First-principles data

- one adsorbed Au atom on an W(110) substrate: RPBE (remark: the same calculation in r2SCAN+rVV10 missed its lab check on barriers) adatom migration barrier for hopping in the most favorable direction 0.188 eV
- single Ru adatom on Ti-substituted Co(0001) (Ti in 1/4 of the top layer): r²SCAN+rVV10 (remark: not checked against measurements; the added element's arrangement is assumed) adatom migration barrier for hopping in the most favorable direction 0.593 eV, exchange diffusion barrier with a surface atom 1.080 eV